Q: What does r2SCAN+rVV10 give for NaAgIn₂Se₄ [#10]?
A: The volume per atom is 22.8 Å^3/atom.